With optB88-vdW, we obtain for Sr$_{2}$MnFeO$_{6}$ (strontium manganese iron oxide) (Fm-3m) (remark: doubtful) a density of electronic states g(E) within roughly 0.2 eV on either side of the Fermi level of 0.283 states/eV per atom and a spin polarization near the Fermi level of 22.80 %.